Compound  Symmetry  System  Theory  Remark  ⁶⁹Ga principal hyperfine coupling constant (smallest in magnitude) [MHz]  ⁶⁹Ga principal hyperfine coupling constant (second largest in magnitude) [MHz]  Gallium-69 hyperfine parameter along the principal axis of strongest coupling [MHz]
GaN  -  gallium vacancy paired with indium replacing gallium, charge -2, spin 1/2, about Cs symmetry, nucleus: Ga with 4 N at 1.85 to 1.99 Å, 3.84 Å from the atom with the most spin, mean of 2 alike  HSE06 hybrid DFT  the isotropic part lacks core polarization  -5.77  -6.53  -6.72
β-Ga₂O₃  C2/m, No. 12  oxygen self-interstitial paired with germanium replacing gallium, charge 0, spin 1/2, on the Ga site with 4 O at a mean 1.84 Å, about C1 symmetry, nucleus: Ga with 5 O at 1.86 to 1.99 Å, 1.99 Å from the atom with the most spin  HSE06 hybrid DFT  this charge is never the stable one; the isotropic part lacks core polarization  -48.1  -54.1  -54.6